DFT results

crystal	space group	case	functional	density of states within about 0.4 eV of the Fermi energy [states/eV per atom]
Co3NiP4	Pm	neutral P vacancy (next to 5 Co and 1 Ni), 32-atom cell	HISS	0.272
Ru3Hf5	P4/mmm	-	MS-PBEl	0.707